Compound; Space group; Case; Theory; Remark; Result; lab value
MnNiAlSi (110); F-43m; film thickness 4.0 Å; MACE-MPA-0 (machine-learned potential); -; surface energy per unit area 1.2 J/m^2; -
Cd₅HgS₅Se; P31m; -; PBEsol; -; "C13 43.38 GPa; C33 92.98 GPa; C44 14.27 GPa; ν_VRH 0.372"; -
LiMg₂Ga (110); Fm-3m; film thickness 4.6 Å; r²SCAN; doubtful; electronic density of states near the Fermi level (within about 0.2 eV) 0.251 states/eV per atom; -
rock-salt LaP (001); -; film thickness 9.1 Å; WC; -; vacuum work function 3.7 eV; -
NbB; -; (001) surface slab, with a thickness of about 8 Å; PBEsol; -; vacuum work function 3.5 eV; -
Si3C2Sn; P3m1; -; PBE; without LO-TO splitting; top zone-centre optical mode 839 1/cm; -
CsRbO₂ (100); Imm2; film thickness 4.2 Å; PBEsol; -; IP 2.0 eV; -
Mo₃WS₁₂; P4; -; TPSS; doubtful: it includes the strain energy of another functional's geometry; ΔH_mix relative to WS₃ (P4/ncc) and MoS₃ (P4/ncc) -0.022 meV atom⁻¹; -
ZnCd₃Se₄; I-42m; two-dimensional (2D) nanosheet, 3-layer-thick film; HSE06@PBE; -; theoretical band gap 1.9 eV; -
KBi₂; Fd-3m; K-site Y (YK), substituted fraction x = 1/8; PBEsol; -; "cell parameter a 9.366 angstrom; mean dopant-site bond length (CN = 16) 3.870 angstrom; ΔV_atom/V_atom -0.830 %"; -
RuCoNiPdSi₈; R3m; -; r²SCAN; -; electronic density of states near the Fermi level (within about 0.4 eV) 0.260 states/eV per atom; -
YNbO4; P2/c; -; PBE; without LO-TO splitting; top zone-centre optical mode 768 1/cm; YNbO4 (M fergusonite (monoclinic), C2/c): highest zone-centre phonon 832 cm⁻¹ (Raman-active modes only, Raman spectroscopy)
WMoSe₃Te; C2/m; -; r²SCAN+D3(BJ); -; atomic volume 22 Å³/atom; -
PbSnI₆; R3; two-dimensional (2D) nanosheet, 2-layer-thick film; LDA; -; theoretical band gap 0.7 eV; -
NbSn2; Fddd; (010) surface, 9.8 Å film; PBE; doubtful: it includes the strain energy of another functional's geometry; surface energy per unit area 1.1 J/m^2; -
Zn3SSe2; P3m1; (11-20) surface, 4.0 Å film; LDA; -; IP 6.3 eV; -
CoAuSi2; Pmc21; (010) surface, 12.0 Å film; PBE; -; "mean nearest-neighbour distance 2.334 angstrom; film thickness t from the outermost nuclear positions 10.72 angstrom; smallest interatomic separation 2.242 angstrom"; -
Bi₂Sb₂Te₅Se; -; two-dimensional (2D) nanosheet; PBEsol; doubtful; IP 5.1 eV; -
CoPd₃Ge₂Si₂; Pm; -; PBEsol; -; atomic volume 15 Å³/atom; -
TiNbN₂ (001); I4₁/amd; film thickness 4.3 Å; optB86b-vdW; doubtful: it includes the strain energy of another functional's geometry; surface energy per unit area 1.7 J/m^2; -
In2GaAl3P3As3; Cm; (010) surface, 6.1 Å film; PET-OMAD-S (machine-learned potential); -; surface energy per unit area 0.8 J/m^2; -
In2SeS; R3m; sheet, 1 layer; PBE+D3(BJ); -; cleaving energy 0.3 J/m^2; -
TaNSe (010); P2₁/c; film thickness 11.5 Å; PBEsol; doubtful: the gap is so narrow that the bands may be crossed or inverted; theoretical smallest valence-to-conduction band gap at the same k-point 0.044 eV; -
CoFe (110); Pm-3m; film thickness 11.9 Å; PBEsol; -; vacuum work function 5.0 eV; -